| formula | symmetry | case | method | theoretical band gap E$_g$ [eV] |
|---|---|---|---|---|
| HgCdSe2 | Cm | on the lattice of HgCdS2 | r2SCAN0 | 1.84 |
| SnHfSiGeO$_7$ | P1, triclinic | ε_[001] = -2.4%, uniaxial | hybrid DFT (HSE06) | 4.13 |
| cadmium mercury zinc selenide Cd$_2$HgZn$_3$Se$_6$ | P3m1, trigonal | fixed Cd$_2$HgZn$_3$S$_6$ cell | ωB97X | 6.02 |
| TiSn$_3$S$_6$Se$_2$ | C2/m, monoclinic | - | DFT (r2SCAN) | 0.58 |